[G0W0@ωB97X-D3(BJ)//ωB97X-D3(BJ)] gaseous SiF2Cl2, name: dichlorodifluorosilane: binding energy of occupied level 7, counted from the highest, with levels of like energy grouped = 16.3 eV, binding energy of occupied level 8, counted from the highest, with levels of like energy grouped = 16.8 eV, binding energy of occupied level 9, counted from the highest, with levels of like energy grouped = 17.7 eV, binding energy of occupied level 10, counted from the highest, with levels of like energy grouped = 18.5 eV
[G0W0@ωB97X-D3(BJ)//ωB97X-D3(BJ)] gaseous thiophene: binding energy of occupied level 7, counted from the highest, with levels of like energy grouped = 14.4 eV, binding energy of occupied level 8, counted from the highest, with levels of like energy grouped = 17.3 eV, binding energy of occupied level 9, counted from the highest, with levels of like energy grouped = 18.5 eV
[G0W0@ωB97X-D3(BJ)//ωB97X-D3(BJ)] gaseous Ag(NH3), name: amminesilver (remark: not checked against measurements): binding energy of occupied level 7, counted from the highest, with levels of like energy grouped = 12.8 eV, binding energy of occupied level 8, counted from the highest, with levels of like energy grouped = 17.5 eV, binding energy of occupied level 9, counted from the highest, with levels of like energy grouped = 28.5 eV
[G0W0@ωB97X-D3(BJ)//ωB97X-D3(BJ)] gaseous ScOCl, name: chlorooxoscandium (remark: not checked against measurements): binding energy of occupied level 7, counted from the highest, with levels of like energy grouped = 25.8 eV, binding energy of occupied level 8, counted from the highest, with levels of like energy grouped = 39.1 eV
[G0W0@ωB97X-D3(BJ)//ωB97X-D3(BJ)] gaseous Pd(hfac), name: (hexafluoroacetylacetonato)palladium (remark: not checked against measurements): binding energy of occupied level 7, counted from the highest, with levels of like energy grouped = 11.0 eV, binding energy of occupied level 8, counted from the highest, with levels of like energy grouped = 11.0 eV, binding energy of occupied level 9, counted from the highest, with levels of like energy grouped = 11.4 eV, binding energy of occupied level 10, counted from the highest, with levels of like energy grouped = 12.2 eV, binding energy of occupied level 11, counted from the highest, with levels of like energy grouped = 12.5 eV, binding energy of occupied level 12, counted from the highest, with levels of like energy grouped = 12.6 eV